DFT results

hydroxylated monoclinic HfO2(-111), with 2.3 terminal OH and 2.3 bridging OH per nm², reaction O-H* + O-Hf(C5H5)(NMe2)2* → (O)2Hf(C5H5)(NMe2)* + HNMe2 (later ligand exchange; following O-H* + HfCp(NMe2)3 → O-Hf(C5H5)(NMe2)2* + HNMe2; the grafted Hf is bonded to two O of the surface), 1.31 nm² cell by RPBE//r2SCAN+rVV10 (remark: r2SCAN+rVV10 missed its lab check on barriers; a higher saddle may lie on the way) => activation barrier 0.36 eV, reverse barrier (from the adsorbed products) 0.54 eV, overall barrier (largest rise from any state to a later one, desorption included) 0.36 eV